Simulation summary

We ran r²SCAN+rVV10 on one HF molecule in low-density a-SiO2 (at one cell's bottleneck, in a ring of 9 Si and 9 O atoms, centred 2.56 Å from the nearest atom of the undisturbed glass, closest contact H to O 2.08 Å) (remark: the glass is a bond-switching model; a lower path may be missing) and found that its hop length d over the migration barrier is 1.3 Å, its maximum net displacement of a glass atom in the jump over the barrier is 0.1 Å, its ΔE‡ for that one hop from the shallower to the deeper site (coarser settings) is 0.10 eV and its migration energy Em for that individual jump from its deeper side, computed with coarser settings is 0.13 eV.
When Al(CH3)Cl2 adsorbed on Rh(111) is calculated with RPBE//rev-vdW-DF2 (remark: the same calculation in rev-vdW-DF2 missed its lab check on binding energies), the Gibbs adsorption energy within the harmonic approximation at 200 °C and 10 Pa is 0.46 eV, the Gibbs adsorption energy within the harmonic approximation at 300 °C and 10 Pa is 0.72 eV and the Gibbs adsorption energy within the harmonic approximation at 400 °C and 10 Pa is 0.98 eV.
We ran HSE06 hybrid DFT on monoclinic (P21/c) HfO2 with Y on 18.8% of the cation sites and compensating vacancies on 4.69% of the O sites (stress-free, one quasi-random Hf26Y6O61 cell) (remark: not checked against measurements) and found that its calculated band-gap energy (counting any defect levels) is 5.4 eV.
When anatase TiO2:Sc,H (2 Sc replacing Ti, 2 interstitial H, 8-formula-unit cell) (lowest arrangement found, stress-free, space group P-1) is calculated with r²SCAN+rVV10 (remark: not checked against measurements), the average Ti bond length is 1.939 Å, the ECoN(Ti) is 5.6, the average Sc bond length is 2.077 Å, the ECoN(Sc) is 5.9, the average H bond length is 0.977 Å and the ECoN(H) is 1.
When SiN(C(CH3)(NCH3))(CH3)* on Ir(111) is calculated with RPBE//rev-vdW-DF2 (remark: the same calculation in rev-vdW-DF2 missed its lab check), the formation energy w.r.t. CH4(g) + NH3(g) + SiH4(g) + H2(g) is 3.75 eV.
When the reaction [C4H9S]* + Hf(NMe2)4 → NMe2* + [C4H9S]Hf(NMe2)3 (Hf(NMe2)4 = tetrakis(dimethylamido)hafnium) at a full inhibitor layer of butanethiol (bound by BuSH + OH* → C4H9S* + H2O; 3.0 per nm²) on hydroxylated (-111) surface of monoclinic ZrO2, with 4.5 bridging OH groups per nm² (1.33 nm² cell, gas at 10 Pa) is calculated with transition-state theory on r²SCAN+rVV10 (remark: not checked against measurements; no saddle was found; the products lie above the transition state; with estimated vibrations), the log10 of the probability of reaction per gas-surface collision at 250 °C is -7.1.
We ran BEEF-vdW on rescaled rev-vdW-DF2 geometries on one Pd atom replacing one Si atom 3.1 Å under the Si-terminated (111) face of TiSi2 in the C54 structure (axes a < b < c) (remark: the same calculation in rev-vdW-DF2 missed its lab check on pure metals; the clean surface is partly reconstructed) and found that its energy to replace one silicon atom with palladium using the elemental solids as reservoirs is 0.54 eV and its segregation energy relative to the equivalent site 4.4 Å below the surface (negative if this site is favored) is -0.29 eV.
We ran B2GP-PLYP-D3(BJ)//ωB97X-D3(BJ) on the gas-phase ion-pair formation e⁻ + ZrCl4(PMe3) → ZrCl3(PMe3)⁺ + Cl⁻ + e⁻ (remark: not checked against measurements) and found that its minimum energy thermochemically required for the reaction at 0 K is 7.04 eV.
We ran one-shot HSE06 on r²SCAN+rVV10 orbitals and geometries on a free-standing (111) slab of polar orthorhombic (Pca21) Hf0.5Zr0.5O2 with 5 cation layers (polar axis c, Hf and Zr in alternate planes, with 2 H2O taken up on each face per 45 Å² cell) (remark: not checked against measurements; includes the effect of the field from its faces' net charge) and found that its surface excess energy per unit area relative to the parent crystal and gaseous H2O at 0 K, averaged over both sides is 0.433 J/m^2 and its relative energy (references: bulk monoclinic P21/c and free H2O, 0 K) is 188.9 meV per cation.
When Cl adatom on a bare TiC(100) slab (coverage 0.82 per nm²) is calculated with rev-vdW-DF2 (remark: the same calculation in r2SCAN+rVV10 missed its lab check), the E_ads (negative for stable adsorption) is -2.70 eV and the adsorption energy with respect to 1/2 Cl2(g) is -1.28 eV.
When the cleavage of the Si–N bond by aqueous F⁻ in the Si(OH)3-NHCH3 cluster model of SiCN (3 further explicit waters, etchant at 1 mol/L, associative path) is calculated with r²SCAN-D4/SMD//B3LYP-D4 (remark: this method missed its lab check), the reactant-complex free energy at 25 °C, referenced to the free reactants is 10.9 kJ mol⁻¹, the ΔG‡(TS1) vs. separated reactants (Si–F formation, 25 °C) is 35.3 kJ mol⁻¹, the G(first intermediate, adduct) − G(separated reactants) at 25 °C is 30.6 kJ mol⁻¹, the Gibbs energy ΔG of transition state 2 (transfer of hydrogen) relative to the infinitely separated reactants at 25 °C is 26.4 kJ mol⁻¹, the G_rel of intermediate 2 (adduct, 25 °C, reference: reactants at infinite separation) is 8.0 kJ mol⁻¹ and the relative Gibbs energy of the third transition state (hydrogen transfer, 25 °C, separated reactants = 0) is 8.5 kJ mol⁻¹.
We ran DD-PBE0 on HSE06 geometries on Cr_Si in beta-Si3N4 (charge 0, spin 1, about Cs symmetry, nucleus: Cr with 4 N at 1.79 to 1.84 Å, part of the defect and with the most spin) (remark: not checked against measurements) and found that its nuclear quadrupole coupling e²qQ/h of ⁵³Cr is 6.98 MHz.